Simulation summary

Compound; Space group; Case; Functional; Remark; Result
O vacancy near an interface of the HfO₂/SiO₂/Si(001) stack; -; 2.3 Å into the amorphous SiO2 from interface 3, the second interface of SiO2 with HfO2, at a site bonded to 2 Si; DFT-HSE06; "one site in one model; a metastable level; includes a wider rearrangement of the stack; not converged with the cell's size; this method missed its lab check; includes rebonding"; offset ΔQ of the potential energy minima in the configuration coordinate diagram, +2/+1 17.0 amu^½ Å
aqueous cleavage of the Si-H bond of SiH(CH3)2-H (a cluster model of hydrogen-rich SiC or SiCO) by HF; -; 3 further explicit waters, etchant at 1 mol/L, direct path with no adduct; LC-ωPBE-D3(BJ)/SMD//B3LYP-D4; this method missed its lab check; "free energy of activation ΔG_act (25 °C, max. rise from reactants or any prior minimum) 108.2 kJ/mol; log10 of the Eyring rate constant per bond (s⁻¹) at 25 °C and 1 M etchant -6.2"
SiC; P63mc; interstitial C at the C core of the basal 90° Shockley partial, 4H polytype, Burgers vector 1/3⟨1-100⟩, line along ⟨11-20⟩, glide plane (0001), core structure: glide set, with the single-period reconstruction, one defect per 12.3 Å of line; dielectric-dependent r²SCAN hybrid on r²SCAN geometries; "the same calculation in r2SCAN missed its lab check in Si; may include the metastable core's own relaxation"; E_b to the dislocation (q = 0, E_b > 0 attractive) 5.63 eV
Si₃N₄(0001) (β phase, NH₂ coverage: 6.0 nm⁻², NH coverage: 6.0 nm⁻²); -; one impact of a neutral 50 eV Ar atom, incident along the normal, on a line that passes 1.55 Å from H 0.1 Å above the top and 0.40 Å from H 0.8 Å below the top, slab at 0 K, depths below the host's highest atom, negative above it; r²SCAN molecular dynamics; one trajectory, not a mean; "ΔE_pot(t = 211.9 fs) 14.55 eV; ΔE_pot(t = 252.1 fs) 9.70 eV"
GaP; -; As_Ga, net spin 0 μB at charge +2 and 1 μB at charge +1; DD-r²SCAN; "the same atoms are lower as another defect; such values missed their lab check"; "vertical emission energy for recombination of a conduction band electron with the defect in charge state +2 1.36 eV; Franck-Condon photoionization energy for electron release from charge +1 1.85 eV; vertical emission energy for radiative hole capture at charge state +1 0.51 eV; vertical photoionization energy for hole emission from charge state +2 0.99 eV"
yttrium aluminum garnet (Y₃Al₅O₁₂); -; K_Al, on the 16a site with 6 O neighbours at a mean 1.92 Å; DFT-r2SCAN; this charge state isn't settled; "Bader charge of the K atom in charge state +2 0.78 e; Bader charge of the K atom in charge state -2 0.76 e"
α-cristobalite SiO₂(101) surface with a single-silanol density of 4.9 nm⁻²; -; "reaction O-Co(iPr-amd)* + HCOOH → O-Co(O2CH)* + HiPr-amd (co-reactant's ligand exchange; following O-H* + Co(iPr-amd)2 → O-Co(iPr-amd)* + HiPr-amd; the grafted Co is bonded to one O and one OH of the surface; iPr-amd = N,N'-diisopropylacetamidinato), 1.63 nm² cell"; transition-state theory on rev-vdW-DF2//r²SCAN+rVV10; "r2SCAN+rVV10 missed its lab check on barriers; a lower path may exist; the products lie above the transition state; the reference surface isn't in its lowest form; the reference surface relaxed to a lower form"; "log10 k_ads→TS (k in s⁻¹) at 100 °C 10.4; log10 k_ads→TS (k in s⁻¹) at 200 °C 11.0; log10 k_ads→TS (k in s⁻¹) at 300 °C 11.4; log10 k_ads→TS (k in s⁻¹) at 400 °C 11.7"
amorphous oxide of In and Ga in the atomic ratio 1:5; -; "Ga atom (bonded to 5 O; 3.49 Å from the defect) at an O vacancy holding one H (charge +1; as H on metal; the missing O was bonded to 1 In and 2 Ga; nearest metals Ga at 1.9 Å, Ga at 2.1 Å, In at 2.2 Å, Ga at 3.6 Å and Ga at 3.6 Å)"; DFT-r2SCAN; "not checked against measurements; a learned potential made the glass; without the cell's charged background, about 0.2 eV higher per unit of positive charge; with the core hole its sign may differ"; "Ga 1s binding energy shift in the initial-state approximation, relative to the Ga mean in the pristine film 0.12 eV; Ga 1s binding energy shift in the initial-state approximation, relative to the same atom without the defect 0.15 eV"